{"formula": "cubic PdSn2", "sg": "Fm-3m", "case": "+3% uniaxial strain along [001]", "xc": "r2SCAN", "remark": "doubtful", "strain energy per atom [meV atom⁻¹]": 3.602}
{"formula": "trigonal Cd3ZnS2Te2", "sg": "P3m1", "xc": "PET-MAD-S 1.6 (machine-learned potential)", "lowest zone-center optical phonon frequency (negative if imaginary) [cm-1]": 26.65}
{"formula": "tetragonal AgIn2PS2", "sg": "I-4m2", "xc": "MACE-MPA-0 (machine-learned potential)", "elastic stiffness c44 [GPa]": 25.28, "ν_H": 0.363, "longitudinal sound velocity v_l (polycrystalline) [km/s]": 4.069, "transverse acoustic velocity v_T in polycrystalline form [km/s]": 1.885, "θ_D from elastic constants [K]": 214.2}
{"formula": "NaAlO2", "sg": "I-42d", "xc": "LDA", "volume [Å³/atom]": 11.7}
{"formula": "monoclinic Cd4SeTe3", "sg": "Pm", "case": "-0.5% biaxial strain in the (001) plane", "xc": "bond-order (force field)", "lowest zone-center optical phonon frequency (negative if imaginary) [cm-1]": 49.50}
{"formula": "rhombohedral GaSF", "sg": "R3m", "case": "at 8 GPa", "xc": "DD-RSH-CAM", "calculated minimum direct band gap [eV]": 5.998}
{"formula": "monoclinic CsNa2Sc3Se6", "sg": "Cm", "xc": "PET-OMat-S (machine-learned potential)", "heat of formation [eV atom⁻¹]": -1.51}
{"formula": "Ga4NP2As", "sg": "I-42m", "case": "+5.4% shear strain between [110] and [001]", "xc": "PBEsol", "strain energy per atom [meV atom⁻¹]": 12.36, "shearing stress (τ) [GPa]": 4.066}
{"formula": "tetragonal Ca2AuMg", "sg": "P4/mmm", "xc": "PET-OMAD-S (machine-learned potential)", "remark": "without LO-TO splitting", "highest Γ-point phonon frequency [cm-1]": 261}
{"formula": "rhombohedral CaCu4Bi2", "sg": "R-3m", "xc": "r2SCAN", "calculated bandgap [eV]": 0.00}
{"formula": "NaBi2TaO6", "sg": "R3", "xc": "PBEsol", "heat of formation [eV atom⁻¹]": -1.94}
{"formula": "LiTiRhPb", "sg": "F-43m", "xc": "HSE06", "calculated bandgap [eV]": 1.44}
{"formula": "trigonal AsSeCl", "sg": "P3m1", "case": "at 3 GPa", "xc": "PET-MAD-S 1.6+D3(BJ) (machine-learned potential)", "volume [Å³/atom]": 21.9}
{"formula": "monoclinic Ba2Ag2IBr5", "sg": "Cm", "xc": "PET-OMat-S (machine-learned potential)", "B_0 [GPa]": 20}
{"formula": "tetragonal Sr3La2O5Te", "sg": "P4/mmm", "xc": "PBEsol", "k at 193 nm": 1.409}
{"formula": "SnPbS2", "sg": "R-3m", "xc": "MACE-MPA-0 (machine-learned potential)", "remark": "without LO-TO splitting", "highest Γ-point phonon frequency [cm-1]": 218}
{"formula": "anti-CdI2-type Ti2O", "xc": "r2SCAN", "heat of formation [eV atom⁻¹]": -1.99}
{"formula": "h-MgO", "case": "+1.5% biaxial strain in the (11-20) plane", "xc": "TPSSh", "calculated minimum direct band gap [eV]": 4.239, "strain energy per atom [meV atom⁻¹]": 2.925, "half-trace of the in-plane stress tensor (compression negative) [GPa]": 2.854, "measured": "unstrained MgO (Fm-3m): band gap = 7.7 eV (approximate)"}
{"formula": "orthorhombic Al2Sn2Se3S", "sg": "Fmm2", "xc": "r2SCAN", "lowest zone-center optical phonon frequency (negative if imaginary) [cm-1]": 42.31}
{"formula": "rhombohedral HfInS2", "sg": "R-3m", "xc": "SevenNet-l3i5 (machine-learned potential)", "volume [Å³/atom]": 24.5}
{"formula": "monoclinic Ca2Mn2Ge2C", "sg": "C2/m", "xc": "r2SCAN", "remark": "doubtful: the run may have ended in a false, metastable or unconverged electronic or spin state", "volume [Å³/atom]": 17.7}
{"formula": "rhombohedral Ca2Co3Au", "sg": "R-3m", "xc": "HSE06", "volume [Å³/atom]": 18.5}
{"formula": "tetragonal ScCoNiB2", "sg": "I-4m2", "xc": "r²SCAN+rVV10", "volume [Å³/atom]": 10.0}
{"formula": "YSc5N4", "sg": "C2/m", "xc": "r2SCAN", "heat of formation [eV atom⁻¹]": -1.70}